crystal & space group & system & functional & remark & result \\
\hline
Co2NiSi6 & No. 139 & under biaxial strain of -2.4% in the (001) plane & GGA-PBE & - & softest optical mode frequency at q = 0 (negative if unstable) 160.0 1/cm \\
L10 AuCu & P4/mmm & +2% biaxial strain in the (001) plane & GGA-PBEsol & - & softest optical mode frequency at q = 0 (negative if unstable) 169.7 1/cm \\
Ca2TiSnO6 & No. 38 & - & rigid-ion Morse (force field) & doubtful & softest optical mode frequency at q = 0 (negative if unstable) 72.55 1/cm \\
cubic CsPbBr3 & - & -1.6% [111] uniaxial strain & SevenNet-l3i5 (machine-learned potential) & - & softest optical mode frequency at q = 0 (negative if unstable) 11.75 1/cm \\
GaAlP2 & No. 115 & - & SevenNet-l3i5 (machine-learned potential) & - & softest optical mode frequency at q = 0 (negative if unstable) 123.0 1/cm \\
CuPt-ordered Ga2PAs & No. 160 & under biaxial strain of +2.25% in the (0001) plane & GFN1-xTB (tight binding) & - & softest optical mode frequency at q = 0 (negative if unstable) 59.29 1/cm \\
LaMoGe3 & No. 194 & - & GGA-PBE & - & softest optical mode frequency at q = 0 (negative if unstable) 59.38 1/cm \\
NbTa5IrPt & Pmm2 & - & PET-OMat-S (machine-learned potential) & - & softest optical mode frequency at q = 0 (negative if unstable) 82.35 1/cm \\
InAlO3 & R3c & +2.25% biaxial strain in the (0001) plane & GGA-PBEsol & - & softest optical mode frequency at q = 0 (negative if unstable) 137.2 1/cm \\
Ba2Zr2Pd3O8 & No. 139 & - & PET-OMat-S (machine-learned potential) & - & softest optical mode frequency at q = 0 (negative if unstable) -285.9 1/cm \\
NaCuVO4 & No. 63 & - & PET-OMat-S (machine-learned potential) & - & softest optical mode frequency at q = 0 (negative if unstable) -96.67 1/cm \\
RbAuSe & No. 63 & +2.4% equibiaxial strain in (100), other strain components zero & GGA-PBEsol & - & softest optical mode frequency at q = 0 (negative if unstable) 10.52 1/cm; mean electronic dielectric constant ε∞ 4.663; static refractive index n(0) averaged over directions 2.159 \\
CuAlCr4S8 & No. 216 & +1.5% equibiaxial strain in (001), other strain components zero & GGA-PBE & - & softest optical mode frequency at q = 0 (negative if unstable) 111.8 1/cm \\
rutile GeO2 & P42/mnm & +4.5% shear strain between [100] and [001] & GGA-PBE & - & softest optical mode frequency at q = 0 (negative if unstable) 150.3 1/cm \\
RbYF4 & No. 166 & - & PET-MAD-S 1.6+D3(BJ) (machine-learned potential) & - & softest optical mode frequency at q = 0 (negative if unstable) 74.16 1/cm \\
wurtzite AlSb & No. 186 & +1.5% equibiaxial strain in (0001), other strain components zero & GGA-PBEsol & - & softest optical mode frequency at q = 0 (negative if unstable) 45.84 1/cm \\